{"compound": "Ag2SiSe3", "space_group": "No. 14", "method": "r²SCAN", "volume [Å³/atom]": 24}
{"compound": "ZnHfN2", "space_group": "No. 156", "method": "r2SCANh", "volume [Å³/atom]": 12}
{"compound": "Ba8Au5", "space_group": "C2/m", "method": "r²SCAN", "volume [Å³/atom]": 46}
{"compound": "MgZr3Zn4", "space_group": "No. 139", "method": "r²SCAN", "volume [Å³/atom]": 18}